DFT results

SiOCH model surface of methylated a-SiO2 (2.8 Si-CH3/nm², 1.4 OH/nm²), reaction OH* + BuCCH → C6H9* + H2O (BuCCH = 1-hexyne), 1.45 nm² periodic slab model by optB88-vdW//r²SCAN+rVV10 (remark: r2SCAN+rVV10 missed its lab check on barriers; one patch of a glass that a learned potential made; the slab may have a lower form) -> activation barrier (from the adsorbed state) 2.38 eV, transition-state energy (relative to the separated reactants) 1.40 eV